compound  space group  case  functional  remark  ²⁷Al isotropic hyperfine coupling constant [MHz]  axial hyperfine coupling constant b of ²⁷Al with A∥ = a + 2b [MHz]
alpha-Al2O3  R-3c  vacancy of O next to a vacancy of O, charge -1, spin 1/2, about Ci symmetry, nucleus: Al with 6 O at 1.84 to 1.98 Å, 5.52 Å from the atom with the most spin, mean of 2 alike  PBEsol on HSE06 geometries  the isotropic part lacks core polarization  23.6  0.61
wurtzite AlN  P63mc  As on Al's site, charge -1, spin 1/2, about Cs symmetry, nucleus: Al with 4 N at 1.83 to 1.91 Å, 3.42 Å from the atom with the most spin, mean of 2 alike  DD-PBE0 on HSE06 geometries  this charge is never the stable one; the isotropic part lacks core polarization  -8.80  0.45